LDA run on NiAs-type aluminum phosphide(112̄0) slab, film thickness 5.4 Å finished: surface energy = 1.3 J/m2
PET-OMat-S (machine-learned potential) run on Ti2VGe2 in P4/mbm, (101) surface, 6.2 Å film finished: surface energy = 2.0 J/m2
r²SCAN run on NiCo₂Hf₃Si₃(112̄0) slab in #156, film thickness 7.9 Å finished: surface energy = 1.9 J/m2
rev-vdW-DF2 run on RhIr(001) slab in #59, film thickness 10.8 Å (remark: doubtful: it includes the strain energy of another functional's geometry) finished: surface energy = 2.8 J/m2
r2SCAN+SOC run on ZnCaBa(010) slab in #12, film thickness 8.8 Å (remark: doubtful: it includes the strain energy of another functional's geometry) finished: surface energy = 0.4 J/m2
r²SCAN run on InAgAu(100) slab in #129, film thickness 8.9 Å finished: surface energy = 0.8 J/m2
r²SCAN run on L21 GaNi₂Ta(110) slab, film thickness 10.4 Å finished: surface energy = 2.1 J/m2
GGA-PBEsol run on AlBiTe₃(010) slab in #11, film thickness 4.1 Å finished: surface energy = 0.2 J/m2
LDA+U run on CoS₂Cl₂(001) slab in #12, film thickness 7.0 Å (remark: doubtful: it includes the strain energy of another functional's geometry) finished: surface energy = 0.5 J/m2
r²SCAN run on Cd₂MgSSe₂(010) slab in #44, film thickness 12.6 Å finished: surface energy = 0.4 J/m2
r2SCAN+D3(BJ)+SOC run on BiCuSF₂(100) slab in #63, film thickness 5.8 Å (remark: doubtful: it includes the strain energy of another functional's geometry) finished: surface energy = 0.6 J/m2
LDA run on RuMgAs(101̄0) slab in #189, film thickness 5.8 Å (remark: doubtful: it includes the strain energy of another functional's geometry) finished: surface energy = 1.7 J/m2
vdW-DF-cx run on MoTaSi(010) slab in #46, film thickness 12.0 Å (remark: doubtful: it includes the strain energy of another functional's geometry) finished: surface energy = 3.4 J/m2
rMS-RPBEl run on Mo₂NbTa(110) slab in #123, film thickness 9.0 Å (remark: doubtful: it includes the strain energy of another functional's geometry) finished: surface energy = 2.7 J/m2
r2SCAN+D3(BJ)-ATM run on SnPd₂Ti₂(0001) slab in #166, film thickness 14.2 Å finished: surface energy = 2.1 J/m2
MACE-MPA-0 (machine-learned potential) run on GaAuCr₄C₂(112̄0) slab in #187, film thickness 7.1 Å finished: surface energy = 2.1 J/m2